DFT results

compound & symmetry & functional & result \\
\hline
CsV₂O₅ & #14 & r2SCAN+U & second-order elastic constant C11 26.6 GPa; second-order elastic constant C12 21.6 GPa; second-order elastic constant C13 10.2 GPa; second-order elastic constant C22 86.1 GPa; second-order elastic constant C23 27.5 GPa; second-order elastic constant C33 70.4 GPa \\
SrAg₂InGa & #44 & r2SCAN & second-order elastic constant C44 20.3 GPa; second-order elastic constant C55 23.5 GPa; second-order elastic constant C66 13.7 GPa \\
C₄H₁₄CdCl₄N₂ & #14 & r2SCAN+rVV10 & second-order elastic constant C44 10.3 GPa; second-order elastic constant C55 11.3 GPa; second-order elastic constant C66 7.0 GPa; second-order elastic constant C15 -6.5 GPa; second-order elastic constant C25 -0.2 GPa; second-order elastic constant C35 -0.9 GPa \\
CsSmP₄O₁₂ & #14 & r2SCAN & second-order elastic constant C46 -14.8 GPa \\
CuIn₃P₂Te₂ & #115 & r2SCAN+rVV10 & second-order elastic constant C11 103 GPa; second-order elastic constant C12 29.7 GPa; second-order elastic constant C13 49.2 GPa; second-order elastic constant C33 84.0 GPa; second-order elastic constant C44 35.8 GPa; second-order elastic constant C66 17.2 GPa \\
NiS₂O₆F₂ & #147 & r2SCAN+U+rVV10 & second-order elastic constant C15 0.1 GPa \\
Ti₆RhGa₅ & #71 & r2SCAN & second-order elastic constant C44 96.3 GPa; second-order elastic constant C55 69.7 GPa; second-order elastic constant C66 106 GPa \\
YPSe₄ & #2 & r2SCAN+rVV10 & second-order elastic constant C44 6.0 GPa; second-order elastic constant C55 12.3 GPa; second-order elastic constant C66 12.8 GPa; second-order elastic constant C14 3.4 GPa; second-order elastic constant C15 -5.6 GPa; second-order elastic constant C16 -11.5 GPa \\
Mn2AuSe4 & Fd-3m & r2SCAN & second-order elastic constant C11 81.0 GPa; second-order elastic constant C12 66.1 GPa; second-order elastic constant C44 23.1 GPa \\
Er(SeO₃)F & #14 & r2SCAN & second-order elastic constant C44 46.5 GPa; second-order elastic constant C55 36.1 GPa; second-order elastic constant C66 46.3 GPa; second-order elastic constant C15 -8.7 GPa; second-order elastic constant C25 -13.8 GPa; second-order elastic constant C35 -12.1 GPa \\
Ga₂SeS₂ & #9 & r2SCAN & second-order elastic constant C46 -1.7 GPa \\
MgMnRh₂ & #225 & r2SCAN & second-order elastic constant C11 224 GPa; second-order elastic constant C12 117 GPa; second-order elastic constant C44 103 GPa \\
Sr₂CuPdO₄ & #123 & r2SCAN & second-order elastic constant C11 305 GPa; second-order elastic constant C12 116 GPa; second-order elastic constant C13 48.4 GPa; second-order elastic constant C33 163 GPa; second-order elastic constant C44 47.9 GPa; second-order elastic constant C66 94.8 GPa \\
La₂TiVO₆ & #14 & r2SCAN+U & second-order elastic constant C44 87.7 GPa; second-order elastic constant C55 81.4 GPa; second-order elastic constant C66 95.3 GPa; second-order elastic constant C15 2.5 GPa; second-order elastic constant C25 6.8 GPa; second-order elastic constant C35 -9.8 GPa \\
Pd₄Pt₂Cu₃ & #12 & r2SCAN & second-order elastic constant C11 291 GPa; second-order elastic constant C12 151 GPa; second-order elastic constant C13 143 GPa; second-order elastic constant C22 299 GPa; second-order elastic constant C23 158 GPa; second-order elastic constant C33 247 GPa \\
Sr₂Ca(BO₃)₂ & #12 & r2SCAN & second-order elastic constant C44 23.0 GPa; second-order elastic constant C55 54.2 GPa; second-order elastic constant C66 47.4 GPa; second-order elastic constant C15 31.3 GPa; second-order elastic constant C25 -5.1 GPa; second-order elastic constant C35 -3.9 GPa \\